Simulation summary

[PBEsol on HSE06 geometries] 4H-SiC [P63mc], F on C's site next to vanadium (V, which isn't a vacancy) on Si's site, 4H polytype, charge +2, spin 1, on the hexagonal site of C and the quasi-cubic site of Si, about C1 symmetry, nucleus: Si with 4 C at 1.86 to 1.89 Å, 3.09 Å from the atom with the most spin: Voronoi spin population of the atom = 0.011 electrons
[DD-PBE0 on HSE06 geometries] HZO (HfZrO4) [No. 7], Ga–Ga defect pair (GaHf–GaHf), polar orthorhombic phase, Hf and Zr in alternate (001) planes, charge -1, spin 1/2, about C1 symmetry, nucleus: Hf with 7 O at 2.04 to 2.31 Å, 3.6 Å from the atom with the most spin (remark: this charge is never the stable one): Voronoi spin population of the atom = 0.000 electrons
[r2SCAN on HSE06 geometries] monoclinic hafnium oxide, N–Zr defect pair (NO–ZrHf), charge +2, spin 1/2, on the O site with 3 Hf at a mean 2.08 Å, about C1 symmetry, nucleus: Hf with 7 O at 2.03 to 2.26 Å, 3.1 Å from the atom with the most spin: Voronoi spin population of the atom = 0.011 electrons
[PBEsol on HSE06 geometries] monoclinic ZrO2 [P21/c], Mn on Zr's site, charge +2, spin 1/2, about C1 symmetry, nucleus: Zr with 7 O at 2.03 to 2.33 Å, 3.94 Å from the atom with the most spin (remark: the ground state is unsure; may be spin-contaminated): Voronoi spin population of the atom = 0.018 electrons
[DFT-HSE06] diamond cubic Si [Fd-3m], N on Si's site next to Se on Si's site, charge 0, spin 1/2, about C3v symmetry, nucleus: Se with 3 Si at 2.42 to 2.43 Å, part of the defect, 2.42 Å from the atom with the most spin (remark: the cell is far too small for this state; sensitive to the k-mesh): Voronoi spin population of the atom = 0.027 electrons, s-orbital spin population in the atom's PAW sphere = 0.021 electrons, atomic p spin population ρp (PAW sphere) = -0.006 electrons, d-projected spin magnetization within the atom's PAW sphere = 0.002 electrons